DFT results

| compound | symmetry | functional | result |
|---|---|---|---|
| CuRh₂Sc₃ | P4/mmm, no. 123 | r²SCAN | average Bader volume per Sc atom 10.6 Å^3; average Bader volume per Rh atom 23.7 Å^3; average Bader volume per Cu atom 21.2 Å^3 |
| Ba₈Sb₅H | I4̄, no. 82 | r2SCAN+rVV10 | average Bader volume per Ba atom 31.9 Å^3; average Bader volume per Sb atom 55.3 Å^3; average Bader volume per H atom 28.0 Å^3 |
| Sn₅Y₆ | Ibam, no. 72 | r²SCAN | average Bader volume per Y atom 18.0 Å^3; average Bader volume per Sn atom 40.3 Å^3 |
| Sn₃Rh₉Y₃P₂ | P6̄2m, no. 189 | r²SCAN | average Bader volume per Y atom 13.9 Å^3; average Bader volume per Rh atom 18.3 Å^3; average Bader volume per Sn atom 17.3 Å^3; average Bader volume per P atom 13.7 Å^3 |
| In₇Ni₂La₃ | Cmmm, no. 65 | r²SCAN | average Bader volume per La atom 24.5 Å^3; average Bader volume per Ni atom 18.4 Å^3; average Bader volume per In atom 27.0 Å^3 |
| BeNaRbCl₄ | P2₁/m, no. 11 | r2SCAN+rVV10 | average Bader volume per Rb atom 27.7 Å^3; average Bader volume per Na atom 9.6 Å^3; average Bader volume per Be atom 1.8 Å^3; average Bader volume per Cl atom 32.8 Å^3 |
| TcPb₂F₈ | C2/m, no. 12 | r²SCAN | average Bader volume per Pb atom 21.3 Å^3; average Bader volume per Tc atom 10.5 Å^3; average Bader volume per F atom 15.6 Å^3 |
| Cu₃NiY₂Ge₄ | P4̄m2, no. 115 | r²SCAN | average Bader volume per Y atom 15.6 Å^3; average Bader volume per Ni atom 14.6 Å^3; average Bader volume per Cu atom 14.7 Å^3; average Bader volume per Ge atom 18.9 Å^3 |
| Ga₃Re | P4₂/mnm, no. 136 | r²SCAN | average Bader volume per Re atom 19.8 Å^3; average Bader volume per Ga atom 17.9 Å^3 |
| Pd₄Y₃ | R3̄, no. 148 | r²SCAN | average Bader volume per Y atom 15.0 Å^3; average Bader volume per Pd atom 24.7 Å^3 |
| GaLiP₂Se₆ | P3̄1c, no. 163 | r2SCAN+rVV10 | average Bader volume per Li atom 3.8 Å^3; average Bader volume per Ga atom 12.6 Å^3; average Bader volume per P atom 15.0 Å^3; average Bader volume per Se atom 30.6 Å^3 |
| Ga₃Co₂La | Cmcm, no. 63 | r²SCAN | average Bader volume per La atom 22.6 Å^3; average Bader volume per Co atom 14.2 Å^3; average Bader volume per Ga atom 16.7 Å^3 |
| ZrPt2Al4 | Pnma | r²SCAN | average Bader volume per Zr atom 15.5 Å^3; average Bader volume per Pt atom 34.1 Å^3; average Bader volume per Al atom 8.0 Å^3 |
| Pt₄B | I4₁/amd, no. 141 | r²SCAN | average Bader volume per Pt atom 16.6 Å^3; average Bader volume per B atom 4.8 Å^3 |
| MgGeI₄ | C2/m, no. 12 | r2SCAN+rVV10 | average Bader volume per Mg atom 6.6 Å^3; average Bader volume per Ge atom 19.0 Å^3; average Bader volume per I atom 46.0 Å^3 |
| CaCoAsO₄F | C2/c, no. 15 | r2SCAN+U | average Bader volume per Ca atom 12.1 Å^3; average Bader volume per Co atom 9.0 Å^3; average Bader volume per As atom 7.7 Å^3; average Bader volume per O atom 14.6 Å^3; average Bader volume per F atom 11.9 Å^3 |